DFT results

According to PBE0-D3(BJ)/SMD//B3LYP-D4, the NH3-promoted aqueous-phase hydrolysis of the Si-O linkage in the Si(OH)2F-OSi(OH)3 cluster representing SiO2 (plus 3 explicit H2O, etchant conc. 1 M, proceeding associatively) (remark: this method missed its lab check) has a G(reactant complex) − G(separated reactants) at 25 °C of -13.4 kJ/mol, a Gibbs energy of activation Δ‡G for TS1 measured from the isolated reactants (formation of the Si-O bond, 25 °C) of 35.9 kJ/mol, a relative free energy ΔG of the adduct IM1 at 25 °C (separated reactants taken as zero) of 30.6 kJ/mol, a ΔG‡ of TS2 (2 H transfers) measured from the separated reactants at 25 °C of 29.2 kJ/mol, a Gibbs free energy of the second intermediate (adduct) relative to the separated reactants at 25 °C of -0.3 kJ/mol and a Gibbs free energy of TS3 (Si-O bond cleavage) relative to the separated reactants at 25 °C of 31.7 kJ/mol.

At the ωB97M-V/C-PCM//B3LYP-D4 level, the aqueous cleavage of the Zn-O bond of Zn(OH)(H2O)2-OZn(OH)(H2O)2 (a cluster model of an oxide of In, Ga, Zn or Sn, such as IGZO or ITO) by F⁻ (3 added explicit waters, c(etchant) = 1 mol/L, via initial addition of the new group to the metal) (remark: this method missed its lab check; includes the metal's uptake of water; the metal may hold too few waters; forms with a further bridge, which can be much lower, were left out) shows a G(reactant complex) − G(separated reactants) at 25 °C of -14.7 kJ/mol, a Gibbs energy of activation Δ‡G for TS1 measured from the isolated reactants (formation of the Zn-F bond, 25 °C) of 5.0 kJ/mol, a Gibbs free energy of the intermediate (bond intact, new non-water ligand on the metal) relative to the separated reactants at 25 °C of -27.0 kJ/mol, a Gibbs free energy change ΔG on going from the separated reactants to the second TS (Zn–O scission) at 25 °C of 9.2 kJ/mol and a relative Gibbs energy of the post-reaction complex (25 °C, separated reactants as zero) of -0.8 kJ/mol.

At the ωB97M-V/SMD//B3LYP-D4 level, the aqueous cleavage of the Ge-Si bond of Ge(OSiH3)2(SiH3)-SiH3 (a cluster model of SiGe under its native oxide) by F⁻ (plus 3 explicit H2O, etchant conc. 1 M, proceeding associatively) (remark: this method missed its lab check) shows a G(reactant complex) − G(separated reactants) at 25 °C of 8.5 kJ/mol, a relative free energy ΔG of the adduct IM1 at 25 °C (separated reactants taken as zero) of 16.2 kJ/mol, a Gibbs energy of the second transition state relative to the separated reactants (Ge-O forms and Ge-Si breaks, 25 °C) of 130.3 kJ/mol, a free energy of intermediate 2, with the bond cleaved and a new group on the centre, relative to the isolated reactants at 25 °C of 125.4 kJ/mol and a relative Gibbs energy of the post-reaction complex (25 °C, separated reactants as zero) of -17.7 kJ/mol.

According to ωB97M-V/SMD//B3LYP-D4, the aqueous cleavage of the Si-O bond of Si(CH3)2(OSi(CH3)3)-OSi(CH3)3 by acid hydrolysis with H3O⁺ (reactants plus 3 explicit H2O, etchant conc. 1 M, direct non-adduct route) (remark: this method missed its lab check; probably too high, as the hydronium must stay beside the bond) has a G(reactant complex) − G(separated reactants) at 25 °C of 26.4 kJ/mol and a relative Gibbs energy of the post-reaction complex (25 °C, separated reactants as zero) of 38.9 kJ/mol.

At the PBE0-D3(BJ)/SMD//B3LYP-D4 level, the aqueous cleavage of the Si-H bond of Si(SiH3)(SnH3)(OH)-H (a cluster model of SiGeSn) by OH⁻ (3 further explicit waters, etchant at 1 mol/L, associative path) (remark: this method missed its lab check) shows a G(reactant complex) − G(separated reactants) at 25 °C of -19.0 kJ/mol, a Gibbs energy of activation Δ‡G for TS1 measured from the isolated reactants (formation of the Si-O bond, 25 °C) of 38.7 kJ/mol, a relative free energy ΔG of the adduct IM1 at 25 °C (separated reactants taken as zero) of 15.4 kJ/mol, a Gibbs free energy change ΔG on going from the separated reactants to the second TS (Si–H scission) at 25 °C of 41.9 kJ/mol, a free energy of intermediate 2, with the bond cleaved and a new group on the centre, relative to the isolated reactants at 25 °C of 17.3 kJ/mol and a relative Gibbs energy of the post-reaction complex (25 °C, separated reactants as zero) of -75.6 kJ/mol.

At the ωB97M-V/C-PCM//B3LYP-D4 level, the aqueous cleavage of the Si-O bond of SiF3-OSi(OH)2F (a cluster model of SiO2) by acid hydrolysis with H3O⁺ (3 further explicit waters, etchant at 1 mol/L, associative path) (remark: this method missed its lab check; probably too high, as the hydronium must stay beside the bond) shows a G(reactant complex) − G(separated reactants) at 25 °C of 44.0 kJ/mol, a free energy of TS1 (Si–O formation with H transfer) relative to the isolated reactants at 25 °C of 64.6 kJ/mol, a relative free energy ΔG of the adduct IM1 at 25 °C (separated reactants taken as zero) of 54.5 kJ/mol, a ΔG‡ of TS2 (2 H transfers) measured from the separated reactants at 25 °C of 76.1 kJ/mol, a Gibbs free energy of the second intermediate (adduct) relative to the separated reactants at 25 °C of 79.1 kJ/mol and a Gibbs free energy change for forming the third intermediate (adduct) from the isolated reactants at 25 °C of 84.3 kJ/mol.

According to ωB97M-V/C-PCM//B3LYP-D4, Si–O bond cleavage in the low-k organosilicate cluster model Si(CH3)3–OSiH3 by HF2⁻ with NH4⁺ in aqueous solution (3 extra explicit H2O, [preassociated etchant] = 1 M, direct route, no adduct) (remark: this method missed its lab check) has a G(reactant complex) − G(separated reactants) at 25 °C of 39.2 kJ/mol, a G(TS) − G(separated reactants) at 25 °C for forming Si-F, breaking Si-O and transferring H of 87.7 kJ/mol and a relative Gibbs energy of the post-reaction complex (25 °C, separated reactants as zero) of 34.0 kJ/mol.

According to PBE0-D3(BJ)/SMD//B3LYP-D4, the gallium silicate model compound Si(OH)3-OGa(OH)2(H2O) undergoing H3PO4-facilitated Si–O hydrolysis in water (plus 3 explicit H2O, etchant conc. 1 M, proceeding associatively) (remark: this method missed its lab check; includes the metal's uptake of water; the metal may hold too few waters; forms with a further bridge, which can be much lower, were left out) has a G(reactant complex) − G(separated reactants) at 25 °C of -32.9 kJ/mol, a relative free energy ΔG of the adduct IM1 at 25 °C (separated reactants taken as zero) of 35.6 kJ/mol, a ΔG‡ of TS2 (2 H transfers) measured from the separated reactants at 25 °C of 39.7 kJ/mol, a Gibbs free energy of the second intermediate (adduct) relative to the separated reactants at 25 °C of 46.3 kJ/mol, a free energy at 25 °C of the third activated complex (2 hydrogen transfers) with the separated reactants taken as zero of 49.8 kJ/mol and a Gibbs free energy change for forming the third intermediate (adduct) from the isolated reactants at 25 °C of 39.5 kJ/mol.

According to PBE0-D3(BJ)/SMD//B3LYP-D4, the Si-O bond-breaking step for hydrogen silsesquioxane (cluster model SiH(OSiH3)2-OSiH3) reacting with HF in water (plus 3 explicit H2O, etchant conc. 1 M, proceeding associatively) (remark: this method missed its lab check) has a G(reactant complex) − G(separated reactants) at 25 °C of 39.5 kJ/mol, a free energy of TS1 (Si–F formation with H transfer) relative to the isolated reactants at 25 °C of 63.5 kJ/mol, a relative free energy ΔG of the adduct IM1 at 25 °C (separated reactants taken as zero) of 53.5 kJ/mol, a Gibbs free energy of the second intermediate (adduct) relative to the separated reactants at 25 °C of 51.4 kJ/mol, a Gibbs free energy of TS3 (Si-O bond cleavage) relative to the separated reactants at 25 °C of 53.1 kJ/mol and a relative Gibbs energy of the post-reaction complex (25 °C, separated reactants as zero) of 30.3 kJ/mol.

According to ωB97M-V/SMD//B3LYP-D4, the aqueous cleavage of the Ga-O bond of Ga(OH)2(H2O)-OIn(OH)2(H2O) (a cluster model of an oxide of In, Ga, Zn or Sn, such as IGZO or ITO) by H3PO4 (3 further explicit waters, etchant at 1 mol/L, a path on which the metal first binds the new group) (remark: this method missed its lab check; includes the metal's uptake of water; the metal may hold too few waters; forms with a further bridge, which can be much lower, were left out) has a G(reactant complex) − G(separated reactants) at 25 °C of -58.1 kJ/mol, a free energy of TS1 (Ga–O formation with H transfer) relative to the isolated reactants at 25 °C of -43.8 kJ/mol, a Gibbs free energy of the intermediate (bond intact, new non-water ligand on the metal) relative to the separated reactants at 25 °C of -81.0 kJ/mol, a Gibbs free energy change ΔG on going from the separated reactants to the second TS (Ga–O scission) at 25 °C of -33.0 kJ/mol and a relative Gibbs energy of the post-reaction complex (25 °C, separated reactants as zero) of -61.8 kJ/mol.

According to LC-ωPBE-D3(BJ)/SMD//B3LYP-D4, the aqueous reaction between the HF2⁻ anion and Si(OH)F2-H that breaks the Si–H bond (plus 3 explicit H2O, etchant conc. 1 M, proceeding associatively) (remark: this method missed its lab check) has a G(reactant complex) − G(separated reactants) at 25 °C of 17.1 kJ/mol, a relative free energy ΔG of the adduct IM1 at 25 °C (separated reactants taken as zero) of -3.9 kJ/mol, a free energy of the second transition state (Si–F bond formation and hydrogen transfer) with respect to the isolated reactants at 25 °C of 36.0 kJ/mol, a Gibbs free energy of the second intermediate (adduct) relative to the separated reactants at 25 °C of 32.8 kJ/mol, a Gibbs energy of the third transition state relative to the separated reactants (Si-H breaks and H transfer, 25 °C) of 46.5 kJ/mol and a relative Gibbs energy of the post-reaction complex (25 °C, separated reactants as zero) of -100.0 kJ/mol.

At the ωB97M-V/SMD//B3LYP-D4 level, Si-N bond breaking by acid hydrolysis (H3O⁺ in water, Si3N4 cluster model Si(OH)3-NHSi(OH)3) (plus 3 explicit H2O, etchant conc. 1 M, proceeding associatively) (remark: this method missed its lab check) shows a G(reactant complex) − G(separated reactants) at 25 °C of 19.0 kJ/mol, a Gibbs energy of activation Δ‡G for TS1 measured from the isolated reactants (formation of the Si-O bond, 25 °C) of 38.4 kJ/mol, a ΔG(separated reactants → intermediate adduct) at 25 °C of 25.5 kJ/mol, a Gibbs energy of the Si–N cleavage/H-transfer transition state TS2 at 25 °C relative to the reactants at infinite separation of 36.0 kJ/mol and a relative Gibbs energy of the post-reaction complex (25 °C, separated reactants as zero) of -35.4 kJ/mol.

At the ωB97M-V/C-PCM//B3LYP-D4 level, aqueous-phase Si-C bond scission by acidic hydrolysis (H3O⁺) in the Si(CH2SiH3)2(OH)-CH2SiH3 cluster model of SiC or SiCO (3 extra explicit H2O, [etchant] = 1 M, dissociative mechanism) (remark: this method missed its lab check; probably too high, as the hydronium must stay beside the bond) shows a G(reactant complex) − G(separated reactants) at 25 °C of 27.7 kJ/mol, a ΔG‡ of the first step (H transfer) measured from the separated reactants at 25 °C of 154.0 kJ/mol, a G_rel of the first intermediate (uncleaved bond) at 25 °C, referenced to the free reactants of 129.5 kJ/mol, a second-intermediate free energy ΔG measured from the separate reactants at 25 °C (bond ruptured, nothing bound in its place) of 121.6 kJ/mol, a Gibbs energy of the third intermediate relative to the separated reactants (with the bond broken and nothing in its place, 25 °C) of 113.0 kJ/mol and a relative Gibbs energy of the post-reaction complex (25 °C, separated reactants as zero) of -49.4 kJ/mol.

At the r2SCAN-D4/SMD//B3LYP-D4 level, the aqueous cleavage of the Si-N bond of Si(OH)3-NHCH3 (a cluster model of SiCN) by F⁻ (3 further explicit waters, etchant at 1 mol/L, associative path) (remark: this method missed its lab check) shows a G(reactant complex) − G(separated reactants) at 25 °C of 10.9 kJ/mol, a Gibbs energy of activation Δ‡G for TS1 measured from the isolated reactants (formation of the Si-F bond, 25 °C) of 35.3 kJ/mol, a relative free energy ΔG of the adduct IM1 at 25 °C (separated reactants taken as zero) of 30.6 kJ/mol, a G_rel of the 2nd TS (H transfer, 25 °C, reference: reactants at infinite separation) of 26.4 kJ/mol, a Gibbs free energy of the second intermediate (adduct) relative to the separated reactants at 25 °C of 8.0 kJ/mol and a G_rel of the 3rd TS (H transfer, T = 25 °C, zero at separated reactants) of 8.5 kJ/mol.

According to PBE0-D3(BJ)/SMD//B3LYP-D4, Si-N bond breaking by HF2⁻(aq) in SiCN modeled as a Si(NH2)3-NHCH3 cluster (plus 3 explicit H2O, etchant conc. 1 M, proceeding associatively) (remark: this method missed its lab check) has a G(reactant complex) − G(separated reactants) at 25 °C of 2.9 kJ/mol, a Gibbs energy of activation Δ‡G for TS1 measured from the isolated reactants (formation of the Si-F bond, 25 °C) of 31.0 kJ/mol, a ΔG(separated reactants → intermediate adduct) at 25 °C of -25.7 kJ/mol, a Gibbs free energy change ΔG on going from the separated reactants to the second TS (Si–N scission) at 25 °C of -4.7 kJ/mol and a relative Gibbs energy of the post-reaction complex (25 °C, separated reactants as zero) of -47.6 kJ/mol.

At the r2SCAN-D4/SMD//B3LYP-D4 level, H3PO4-mediated Ge–Te bond scission in the GeTe model cluster GeH2(OH)-TeGeH3 in water (reactants plus 3 explicit H2O, etchant conc. 1 M, direct non-adduct route) (remark: this method missed its lab check) shows a G(reactant complex) − G(separated reactants) at 25 °C of 8.9 kJ/mol and a relative Gibbs energy of the post-reaction complex (25 °C, separated reactants as zero) of 52.2 kJ/mol.

At the r2SCAN-D4/SMD//B3LYP-D4 level, Ga-O bond breaking by OH⁻(aq) in Ga2O3 modeled as a Ga(OH)2(H2O)-OGa(OH)2(H2O) cluster (3 additional explicit water molecules, 1 M etchant, hydrolysis) (remark: this method missed its lab check; includes the metal's uptake of water; the metal may hold too few waters; forms with a further bridge, which can be much lower, were left out) shows a G(reactant complex) − G(separated reactants) at 25 °C of -60.2 kJ/mol, a Gibbs free energy of activation for Ga–O bond cleavage at 25 °C relative to the separated reactants of -34.3 kJ/mol and a relative Gibbs energy of the post-reaction complex (25 °C, separated reactants as zero) of -48.0 kJ/mol.

At the r2SCAN-D4/SMD//B3LYP-D4 level, the H2SO4-promoted aqueous-phase hydrolysis of the Si-O linkage in the Si(OH)F2-OSiH3 cluster representing SiO2 (3 extra explicit H2O, [preassociated etchant] = 1 M, associative mechanism) (remark: this method missed its lab check) shows a G(reactant complex) − G(separated reactants) at 25 °C of 10.4 kJ/mol, a Gibbs energy of activation Δ‡G for TS1 measured from the isolated reactants (formation of the Si-O bond, 25 °C) of 50.2 kJ/mol, a relative free energy ΔG of the adduct IM1 at 25 °C (separated reactants taken as zero) of 29.5 kJ/mol, a ΔG‡ of TS2 (2 H transfers) measured from the separated reactants at 25 °C of 39.1 kJ/mol, a Gibbs free energy of the second intermediate (adduct) relative to the separated reactants at 25 °C of 40.0 kJ/mol and a Gibbs free energy of TS3 (Si-O bond cleavage) relative to the separated reactants at 25 °C of 43.2 kJ/mol.

According to LC-ωPBE-D3(BJ)/SMD//B3LYP-D4, the aqueous cleavage of the Si-O bond of Si(CH3)3-OSiH3 (a cluster model of a low-k organosilicate) by water (helped by NH3) (3 further explicit waters, etchant at 1 mol/L, direct path with no adduct) (remark: this method missed its lab check) has a G(reactant complex) − G(separated reactants) at 25 °C of 28.0 kJ/mol, a Gibbs energy of the transition state relative to the separated reactants (Si-O forms, Si-O breaks and H transfer, 25 °C) of 93.9 kJ/mol and a relative Gibbs energy of the post-reaction complex (25 °C, separated reactants as zero) of 32.2 kJ/mol.

According to LC-ωPBE-D3(BJ)/SMD//B3LYP-D4, aq. Br2 oxidation of InCl2(H2O)-NH2 (In-N bond, InN cluster model) (3 further explicit waters, etchant at 1 mol/L) (remark: this method missed its lab check; includes the metal's uptake of water; the metal may hold too few waters) has a G(reactant complex) − G(separated reactants) at 25 °C of 17.8 kJ/mol and a relative Gibbs energy of the post-reaction complex (25 °C, separated reactants as zero) of -26.6 kJ/mol.

According to LC-ωPBE-D3(BJ)/SMD//B3LYP-D4, HF-mediated Si–Ge bond scission in the SiGe model cluster SiH(GeH3)F-GeH3 in water (plus 3 explicit H2O, etchant conc. 1 M, proceeding associatively) (remark: this method missed its lab check) has a G(reactant complex) − G(separated reactants) at 25 °C of 28.5 kJ/mol, a free energy of TS1 (Si–F formation with H transfer) relative to the isolated reactants at 25 °C of 27.7 kJ/mol, a relative free energy ΔG of the adduct IM1 at 25 °C (separated reactants taken as zero) of 24.8 kJ/mol, a Gibbs free energy change ΔG on going from the separated reactants to the second TS (Si–Ge scission) at 25 °C of 89.4 kJ/mol, a free energy of intermediate 2, with the bond cleaved and a new group on the centre, relative to the isolated reactants at 25 °C of 72.5 kJ/mol and a G_rel of the 3rd TS (H transfer, T = 25 °C, zero at separated reactants) of 99.9 kJ/mol.

At the LC-ωPBE-D3(BJ)/SMD//B3LYP-D4 level, aqueous-phase silicon–nitrogen bond cleavage by HF in hydrogen-rich nitride or polysilazane modeled as the SiH3–NHSiH3 cluster (plus 3 explicit H2O, etchant conc. 1 M, proceeding associatively) (remark: this method missed its lab check) shows a G(reactant complex) − G(separated reactants) at 25 °C of 29.7 kJ/mol, a Gibbs energy of activation Δ‡G for TS1 measured from the isolated reactants (formation of the Si-F bond, 25 °C) of 56.6 kJ/mol, a ΔG(separated reactants → intermediate adduct) at 25 °C of -16.6 kJ/mol, a Gibbs free energy change ΔG on going from the separated reactants to the second TS (Si–N scission) at 25 °C of -0.2 kJ/mol and a relative Gibbs energy of the post-reaction complex (25 °C, separated reactants as zero) of -13.4 kJ/mol.

At the ωB97M-V/SMD//B3LYP-D4 level, aqueous-phase Zr–O bond scission by HF + H3O⁺ in the ZrO2 model cluster Zr(OH)2F-OZr(OH)3 (pathway with the new ligand coordinating to the metal first, 3 additional explicit waters, preformed etchant complex at 1 mol/L) (remark: this method missed its lab check; includes the metal's uptake of water; the metal may hold too few waters; forms with a further bridge, which can be much lower, were left out) shows a G(reactant complex) − G(separated reactants) at 25 °C of -112.2 kJ/mol, a Gibbs energy of activation Δ‡G for TS1 measured from the isolated reactants (formation of the Zr-F bond, 25 °C) of -95.7 kJ/mol, a ΔG of the first intermediate (bond unbroken, new non-aqua ligand on the metal) vs. separated reactants at 25 °C of -174.7 kJ/mol, a ΔG‡ of TS2 (2 H transfers) measured from the separated reactants at 25 °C of -116.6 kJ/mol, a ΔG(IM2) relative to isolated reactants (bond unbroken, new metal-bound group other than H₂O, T = 25 °C) of -183.1 kJ/mol and a G(INT3) − G(separated reactants) at 25 °C with the bond intact and a new non-water group bound to the metal of -130.3 kJ/mol.

At the ωB97M-V/C-PCM//B3LYP-D4 level, the attack of H2SO4(aq) that breaks the Si–N bond of Si(OH)3-NH2 (a cluster representing silicon nitride) (3 extra explicit H2O, [preassociated etchant] = 1 M, associative mechanism) (remark: this method missed its lab check) shows a G(reactant complex) − G(separated reactants) at 25 °C of -18.7 kJ/mol, a ΔG(separated reactants → intermediate adduct) at 25 °C of -36.0 kJ/mol, a Gibbs free energy of TS2 (Si–N bond cleavage with 2 H transfers) relative to the separated reactants at 25 °C of -20.7 kJ/mol and a relative Gibbs energy of the post-reaction complex (25 °C, separated reactants as zero) of -96.3 kJ/mol.